At the r2SCAN+rVV10 level, H<sub>2</sub>O on H-covered Ru(0001) (θ_H = 1 ML, fcc hollows) (non-dissociative adsorption, θ = 0.99 nm⁻²) shows a shortest nonbonded distance from adsorbate O to surface Ru of 3.27 Å and a largest change in O-H bond length on adsorption of 0.002 Å.